First-principles data

r²SCAN+rVV10 run on C₁₀H₁₈N₂O₈Zn (space group #14) finished: cell volume per atom = 9.0 A^3/atom
r2SCAN run on Li₅ReO₅ (space group #12) finished: minimum lithium–oxygen bond distance d_min = 1.93 Å, minimum rhenium–oxygen bond distance d_min = 1.95 Å
r²SCAN+U run on V₃O₅F (space group #10) finished: depth of the opposite-spin VBM below the overall VBM = 1.65 eV, spin splitting between the conduction band edges = 1.28 eV
r2SCAN run on MnIrSi (space group P-62m) finished: average Bader volume per Mn atom = 10.6 Å³, average Bader volume per Ir atom = 20.5 Å³, average Bader volume per Si atom = 11.0 Å³
r²SCAN+rVV10 run on BaLaAgTeS₂ (space group #63) finished: pressure derivative of the band gap = 36.8 meV/GPa, calculated hydrostatic deformation potential of the gap (dE_g/dlnV) = -1.31 eV, calculated dE_g^dir/d ln V = -1.48 eV, bulk modulus −V(∂P/∂V) = 35.5 GPa
r²SCAN+rVV10 run on Na₄SbI (space group #141) finished: unsigned quadrupole coupling constant (QCC) of Sb = 36.6 MHz, frequency of the uppermost Sb NQR line = 11.0 MHz, electric field gradient (EFG) Vzz at iodine nuclei = 0.72 ×10²¹ V/m², ηQ(I) = 0.00, unsigned quadrupole coupling constant (QCC) of I = 12.0 MHz, frequency of the uppermost I NQR line = 3.61 MHz
r2SCAN run on YScAg₂Sn₂ (space group #156) finished: electric field gradient (EFG) Vzz at yttrium nuclei = -1.71 ×10²¹ V/m², ηQ(Y) = 0.00, electric field gradient (EFG) Vzz at scandium nuclei = -0.99 ×10²¹ V/m², ηQ(Sc) = 0.00, unsigned quadrupole coupling constant (QCC) of Sc = 5.26 MHz, frequency of the uppermost Sc NQR line = 1.13 MHz
r²SCAN+rVV10 run on CsK₂Ag₂Cl₇ (space group #139) finished: number of 3p electrons per chlorine atom in filled states = 5.6, occupied Cl 3p band center relative to the Fermi level = -2.27 eV